First-principles data

| Compound | System | Functional | Remark | Nuclear quadrupole interaction constant C_Q(¹¹⁵In) [MHz] | EFG tensor asymmetry |
|---|---|---|---|---|---|
| InGaZnO4 (amorphous) | In atom (with a share of the trapped electrons; neighbours O at 2.09, 2.18, 2.28 and 2.44 Å; nearest metal Zn at 2.54 Å; 4.86 Å from the defect) at an O vacancy holding one H (charge -1; as H on metal; the missing O was bonded to 1 Ga and 3 Zn; nearest metals Zn at 1.8 Å, Zn at 1.9 Å, Zn at 2.0 Å, Ga at 3.0 Å and In at 3.3 Å) | HSE06 on r2SCAN geometries | such values missed their lab check, which had only other elements; a learned potential made the glass; it may ionize in a larger cell; metals trap two of the electrons, and in HSE06 such forms are almost never as stable as charge +1 | -317 | 0.78 |